Calculated properties

With PBEsol on HSE06 geometries, we obtain for substitutional hafnium on the aluminum site (HfAl) in wurtzite AlN (charge 0, spin 1/2, about Cs symmetry, nucleus: N with 4 Al at 1.87 to 1.90 Å, 3.55 Å from the atom with the most spin) an isotropic ¹⁴N hyperfine coupling a of 27.0 MHz, an axial ¹⁴N hyperfine coupling b (A∥ = a + 2b) of 1.34 MHz, a quadrupole coupling eQVzz/h of ¹⁴N of 0.08 MHz and a net spin on the atom (in its Voronoi cell) of 0.043 electrons.